Simulation summary

## hydroxyl-covered monoclinic ZrO2(-111) with a bridging OH density of 4.5 × 10¹⁴ cm⁻², Cl atom (bonded to B; accepting an H bond from O) of intact adsorbed BCl3, areal coverage of 0.75 per square nanometer
PBEsol ΔSCF on r2SCAN+rVV10 geometries results
remark: not checked against measurements; a bond of the surface opens
core-level Cl 2p3/2 binding-energy shift (relative to Cl bonded to B in gaseous BCl3): -2.52 eV

## aluminum arsenide (F-43m, #216), Al primary knock-on atom (PKA), primary knock-on atom with 4 bonds to As, given 22.6 eV of kinetic energy along [-1 -0.72 0.65], 11° from head-on with a bonded neighbor, aimed 0.5 Å wide of the As atom 2.4 Å ahead, one 144-atom simulation at 0 K
r²SCAN results
remark: not checked against measurements
energy stored in the relaxed damage: 7.78 eV

## HCl-modified H-Si(111) (originally one H on each top Si, 5.2 HCl/nm² added), recoil ejection of H from the surface, H coordinated to 1 Si of the surface, topmost atom 2.27 Å higher, H kicked straight out along the normal, lateral cell area 1.15 nm², 0 K
r²SCAN results
length of its H-Si bond to the surface (before the kick): 1.48 Å
Bader charge of the kicked H (before the kick): -0.60 e

## tetragonal rutile stannic oxide, cadmium at the tin position, energetically preferred configuration in each charge state
HSE06 results
remark: the supercell may bias an open shell's anisotropy; not checked against measurements
lowest principal value of the elastic dipole (positive if it expands the crystal) (charge -1, Fermi level at the valence band top): 5.5 eV
middle principal value of the elastic dipole (positive if it expands the crystal) (charge -1, Fermi level at the valence band top): 10.3 eV
highest principal value of the elastic dipole (positive if it expands the crystal) (charge -1, Fermi level at the valence band top): 12.3 eV